DFT results

Calculations on BaSrBiF in P4/nmm with PBEsol (remark: doubtful) yield a static k value of 20.2.